formula; space group; system; functional; result
LuYAl2O6; R32; -; DFT-PBE; "frequency of the lowest Γ-point optical mode (negative values denote imaginary frequencies) -63.96 1/cm; mean electronic dielectric constant ε_∞ 4.226; n_∞ (orientational average) 2.056; birefringence (n_e − n_o) -0.043"
TiNbSi2; Immm, no. 71; [010] axis strained uniaxially by -1.2%; DFT-PBEsol; frequency of the lowest Γ-point optical mode (negative values denote imaginary frequencies) 80.98 1/cm